At the r2SCAN+rVV10 level, MgYAu2Cd2 (space group P-3m1) shows an electronic density of states near the Fermi level (within about 0.2 eV) of 0.440 states/eV per atom.
According to r2SCAN+SOC, Sn2VSe4Te2 (space group C2/m, no. 12) (cell parameters taken from VPt2Se4Te2) has an electronic density of states near the Fermi level (within about 0.2 eV) of 0.504 states/eV per atom, a highest spin moment of any atom of 1.882 μB and a maximum absolute m_orb over all atomic sites of 0.054 μB.
According to DFT (LDA), Ba2H3Br (space group P-3m1, no. 164) has a calculated minimum direct band gap of 2.180 eV.
Experimentally, Ge3N4 (phase not stated) has a static permittivity of 6.5 (film). According to DFT-r2SCAN, Ge3N4 (space group I-43d) has a static εr of 11.1.